At the DFT-r2SCAN level, a defect pair of an aluminum vacancy defect and hydrogen in an interstitial position in alpha-Al2O3 (space group No. 167) (charge -2, C1 symmetry, local vibrational mode: the 3rd highest of 3, a bend or wag of H across its bond to O) shows a mode kinetic energy fraction on the defect H of 0.65, a mode kinetic energy fraction on O at 0.99 Å from the defect's H of 0.08, a fraction of the mode's kinetic energy on a nearby O atom of 0.05 and a polar angle θ of the displacement relative to c (defect H) of 44 deg. According to DFT-r2SCAN, a defect pair of a carbon dopant on a silicon site and a fluorine dopant on an oxygen site in alpha-quartz SiO2 (charge 0, C1 symmetry, local vibrational mode: the 4th highest of 4, in a phonon gap) (remark: may lie within the host's longitudinal optical band) has a mode kinetic energy fraction on O at 1.37 Å from the defect's C of 0.36, a fraction of the mode's kinetic energy on a nearby Si atom (larger contribution of 2 such atoms) of 0.30, a mode kinetic energy fraction on the defect C of 0.12, a modal KE fraction (nearby Si, lower value of 2) of 0.06, a mode kinetic energy fraction on O at 1.35 Å from the defect's C of 0.05 and a mode kinetic energy fraction on O at 1.38 Å from the defect's C of 0.03.